non-crystalline SiO$_2$ with 4.1 surface OH groups per square nanometer, bis(ethylcyclopentadienyl)ruthenium adsorbed on a full inhibitor layer of (3-aminopropyl)triethoxysilane (bound by APTES + H* → SiC7H18NO2* + C2H6O; 1.4 per nm²), 1.45 nm² cell, gas at 10 Pa / transition-state theory on ωB97M-V//r²SCAN+rVV10 (remark: not checked against measurements; one patch of a glass that a learned potential made; the slab has a lower form; with estimated vibrations) / log10 of the equilibrium fractional coverage by the intact molecule, ignoring reactions (250 °C): -5.7
clean (110) surface of tungsten, tricarbonyl(trimethylenemethane)ruthenium adsorbed on a full inhibitor layer of acetic acid (bound by AcOH → C2H3O2* + ½ H2; 7.4 per nm²), 1.48 nm² cell, gas at 10 Pa / transition-state theory on optB88-vdW//r²SCAN+rVV10 (remark: not checked against measurements; with estimated vibrations) / log10 of the equilibrium fractional coverage by the intact molecule, ignoring reactions (250 °C): -9.9
a-Si$_3$N$_4$ with 4.3 NH$_2$/nm² and 4.3 NH/nm², (cyclopentadienyl)tris(dimethylamido)hafnium adsorbed on a full inhibitor layer of 1,2,4-triazole (bound by triazole + NH2* → C2H2N3* + NH3; 3.4 per nm²), less one molecule per cell,, 1.16 nm² cell, gas at 10 Pa / transition-state theory on r²SCAN+rVV10 (remark: not checked against measurements; one patch of a glass that a learned potential made; the slab has a lower form; with estimated vibrations) / log10 of the equilibrium fractional coverage by the intact molecule, ignoring reactions (250 °C): -5.0
clean (0001) surface of ruthenium, tetrakis(dimethylamido)hafnium adsorbed on a full inhibitor layer of 2,2,6,6-tetramethyl-3,5-heptanedione (enol) (bound by Hthd → C11H19O2* + ½ H2; 1.9 per nm²), 1.57 nm² cell, gas at 10 Pa / transition-state theory on r²SCAN+rVV10 (remark: not checked against measurements; with estimated vibrations) / log10 of the equilibrium fractional coverage by the intact molecule, ignoring reactions (250 °C): -9.5